compound & case & functional & remark & size of the quadrupole coupling C_Q of ⁶⁷Zn (mean over 7 sites where that is Zn) [MHz] & size of the quadrupole coupling C_Q of ⁶⁷Zn (lowest of 7 sites where that is Zn) [MHz] & size of the quadrupole coupling C_Q of ⁶⁷Zn (highest of 7 sites where that is Zn) [MHz] & scatter (1σ) of the size of the quadrupole coupling C_Q of ⁶⁷Zn (over 7 sites where that is Zn) [MHz] & size of the quadrupole coupling C_Q of ⁷¹Ga (mean over 4 sites where that is Ga) [MHz] & size of the quadrupole coupling C_Q of ⁷¹Ga (lowest of 4 sites where that is Ga) [MHz] \\
\hline
amorphous In-Ga-Zn oxide (In:Ga:Zn = 1:1:4) & nearest metal to an H on metal at an O vacancy holding two H (charge 0) & HSE06 on r²SCAN geometries & such values missed their lab check; a learned potential made the glass; some sites include a lasting rearrangement of the glass & 14.9 & 9.9 & 20.4 & 3.7 & 12.1 & 6.6 \\